amorphous InGaZnO4 of low density (5.53 g/cm³), O atom (bonded to 1 In, 2 Ga and 1 Zn; 3.14 Å from the defect) at interstitial H (charge -1; as H on metal; nearest metals Zn at 1.7 Å, Ga at 1.8 Å, Zn at 2.2 Å, Ga at 2.9 Å and Ga at 3.1 Å)
functional: DFT-r2SCAN
remark: not checked against measurements; a learned potential made the glass; usually not the lowest form at this charge; without the cell's charged background, about 0.2 eV higher per unit of positive charge; with the core hole its sign may differ
initial-state O 1s binding energy relative to the average for oxygen in the defect-free film: 0.17 eV
initial-state O 1s core-level binding energy shift relative to the same atom in the defect-free structure: -0.03 eV

amorphous Ga2O3, O atom (of a hydroxyl; neighbours Ga at 1.94 Å (which has 5 O); H at 0.971 Å; 0.97 Å from the defect) at interstitial H (charge -1; as a hydroxyl; nearest metals Ga at 2.6 Å, Ga at 2.6 Å, Ga at 2.8 Å, Ga at 2.9 Å and Ga at 3.1 Å)
functional: DFT-r2SCAN
remark: not checked against measurements; a learned potential made the glass; metals trap two of the electrons, and in HSE06 such forms are almost never as stable as charge +1; includes a lasting rearrangement of the glass; without the cell's charged background, about 0.2 eV higher per unit of positive charge; with the core hole its sign may differ
initial-state O 1s binding energy relative to the average for oxygen in the defect-free film: 0.00 eV
initial-state O 1s core-level binding energy shift relative to the same atom in the defect-free structure: 0.63 eV

amorphous In-Ga-Zn oxide (In:Ga:Zn = 10:1:1), O atom (bonded to 3 In and 1 Zn; 3.36 Å from the defect) at interstitial H (charge -1; as a hydroxyl; nearest metals In at 2.6 Å, Ga at 2.7 Å, In at 2.7 Å, In at 3.1 Å and Zn at 3.2 Å)
functional: DFT-r2SCAN
remark: not checked against measurements; a learned potential made the glass; metals trap two of the electrons, and in HSE06 such forms are almost never as stable as charge +1; includes a lasting rearrangement of the glass; without the cell's charged background, about 0.2 eV higher per unit of positive charge; with the core hole its sign may differ
initial-state O 1s binding energy relative to the average for oxygen in the defect-free film: -0.23 eV
initial-state O 1s core-level binding energy shift relative to the same atom in the defect-free structure: -0.37 eV

non-crystalline In–Ga–Zn oxide with [In]:[Ga]:[Zn] = 1:2:1, O atom (bonded to 2 Ga and 1 Zn; 3.37 Å from the defect) at interstitial H (charge +1; as a hydroxyl; nearest metals Ga at 2.5 Å, Ga at 2.5 Å, In at 2.6 Å, Ga at 2.9 Å and Ga at 3.3 Å)
functional: DFT-r2SCAN
remark: not checked against measurements; a learned potential made the glass; without the cell's charged background, about 0.2 eV higher per unit of positive charge; with the core hole its sign may differ
initial-state O 1s binding energy relative to the average for oxygen in the defect-free film: -0.18 eV
initial-state O 1s core-level binding energy shift relative to the same atom in the defect-free structure: 0.00 eV

non-crystalline In–Ga–Zn oxide with [In]:[Ga]:[Zn] = 4:2:3, O atom (bonded to 1 In and 2 Zn; 3.61 Å from the defect) at interstitial H (charge +1; as a hydroxyl; nearest metals Ga at 2.4 Å, Zn at 2.5 Å, In at 2.5 Å, Zn at 2.7 Å and In at 2.7 Å)
functional: DFT-r2SCAN
remark: not checked against measurements; a learned potential made the glass; without the cell's charged background, about 0.2 eV higher per unit of positive charge; with the core hole its sign may differ
initial-state O 1s binding energy relative to the average for oxygen in the defect-free film: -0.17 eV
initial-state O 1s core-level binding energy shift relative to the same atom in the defect-free structure: 0.03 eV

a-InGaO (In:Ga = 1:5), O atom (bonded to 1 In and 2 Ga; to 2 In and 2 Ga without the defect; 3.30 Å from the defect) at interstitial H (charge +1; as a hydroxyl; nearest metals Ga at 2.4 Å, Ga at 2.6 Å, In at 2.7 Å, Ga at 2.9 Å and Ga at 3.6 Å)
functional: DFT-r2SCAN
remark: not checked against measurements; a learned potential made the glass; without the cell's charged background, about 0.2 eV higher per unit of positive charge; with the core hole its sign may differ
initial-state O 1s binding energy relative to the average for oxygen in the defect-free film: 0.28 eV
initial-state O 1s core-level binding energy shift relative to the same atom in the defect-free structure: 0.25 eV

amorphous In-Ga-Zn oxide (In:Ga:Zn = 3:1:1), O atom (bonded to 3 In and 1 Ga; 2.70 Å from the defect) at an O vacancy holding one H (charge +1; as H on metal; the missing O was bonded to 3 In; nearest metals In at 2.0 Å, In at 2.1 Å, In at 2.2 Å, In at 3.2 Å and Ga at 3.6 Å)
functional: DFT-r2SCAN
remark: not checked against measurements; a learned potential made the glass; without the cell's charged background, about 0.2 eV higher per unit of positive charge; with the core hole its sign may differ
initial-state O 1s binding energy relative to the average for oxygen in the defect-free film: 0.04 eV
initial-state O 1s core-level binding energy shift relative to the same atom in the defect-free structure: 0.24 eV

non-crystalline In–Ga–Zn oxide with [In]:[Ga]:[Zn] = 2:1:1, O atom (bonded to 3 In and 1 Ga; 3.03 Å from the defect) at interstitial H (charge -1; as H on metal; nearest metals Ga at 1.5 Å, In at 2.3 Å, In at 2.9 Å, In at 3.1 Å and In at 3.3 Å)
functional: DFT-r2SCAN
remark: not checked against measurements; a learned potential made the glass; usually not the lowest form at this charge; includes a lasting rearrangement of the glass; without the cell's charged background, about 0.2 eV higher per unit of positive charge; with the core hole its sign may differ
initial-state O 1s binding energy relative to the average for oxygen in the defect-free film: 0.12 eV
initial-state O 1s core-level binding energy shift relative to the same atom in the defect-free structure: 0.43 eV

non-crystalline In–Ga–Zn oxide with [In]:[Ga]:[Zn] = 2:3:1, O atom (bonded to 2 In and 2 Ga; 3.50 Å from the defect) at an O vacancy holding one H (charge +1; as H on metal; the missing O was bonded to 1 In and 2 Ga; nearest metals Ga at 1.8 Å, In at 2.2 Å, Ga at 2.9 Å, Ga at 3.4 Å and Ga at 3.6 Å)
functional: DFT-r2SCAN
remark: not checked against measurements; a learned potential made the glass; includes a lasting rearrangement of the glass; without the cell's charged background, about 0.2 eV higher per unit of positive charge; with the core hole its sign may differ
initial-state O 1s binding energy relative to the average for oxygen in the defect-free film: 0.47 eV
initial-state O 1s core-level binding energy shift relative to the same atom in the defect-free structure: -0.17 eV

amorphous In2O3, O atom (bonded to 3 In; 2.76 Å from the defect) at interstitial H (charge +1; as a hydroxyl; nearest metals In at 2.6 Å, In at 2.7 Å, In at 2.8 Å, In at 2.9 Å and In at 3.1 Å)
functional: DFT-r2SCAN
remark: not checked against measurements; a learned potential made the glass; without the cell's charged background, about 0.2 eV higher per unit of positive charge; with the core hole its sign may differ
initial-state O 1s binding energy relative to the average for oxygen in the defect-free film: -0.05 eV
initial-state O 1s core-level binding energy shift relative to the same atom in the defect-free structure: 0.18 eV